Computed values

We ran r2SCANh on Th2AsON (space group P3m1) and found that its formation energy is -2.6 eV/atom.
When monoclinic FeNbV2O8 (space group P2/m, monoclinic) is calculated with r2SCAN+U (remark: the magnetic order is undecided), the largest atomic moment is 3.98 μB, the magnetisation is 0.28 T and the lead of parallel spins over the best other order is -12 meV per magnetic atom.